DFT results

amorphous InGaZnO4 with a low mass density of 5.24 g cm⁻³, O atom (neighbours Ga at 1.84 Å (which has 4 O), Zn at 1.94 Å (4 O), In at 2.08 Å (5 O); 3.29 Å from the defect) at an O vacancy (charge 0; the missing O was bonded to 1 In, 1 Ga and 1 Zn; nearest metals Zn at 1.6 Å, Ga at 1.8 Å, In at 2.5 Å, Zn at 2.6 Å and In at 3.1 Å) / HSE06 on r2SCAN geometries (remark: such values missed their lab check; a learned potential made the glass) / electric quadrupole coupling constant C_Q of the O-17 nucleus 4.58 MHz / EFG tensor asymmetry 0.38